DFT results

Task: estimate the hybrid DFT (HSE06) result for Cd_Au (6-fold site) in monoclinic Ca2Au9Sn (space group C2/m) (1 of 27 replaced) (remark: doubtful: the cells may differ in a second way, such as a distortion that only some of them made, so their differences needn't come from the stated change).
Answer: substitution energy 0.09 eV

Q: What does DFT-PBEsol give for Hf_Zr in hexagonal Zr3Au3Cu2 (space group P-62m) (1 of 9 replaced)?
A: The substitution energy is 0.07 eV.

Task: estimate the DFT-PBEsol result for S_N in cubic antiperovskite PdCu3N (1 of 8 replaced).
Answer: substitution energy 1.27 eV

Task: estimate the DFT (r2SCAN) result for Ca substituting for La in LaYbS3 (space group Cmcm) (1 in 6) (remark: doubtful).
Answer: substitution energy 1.92 eV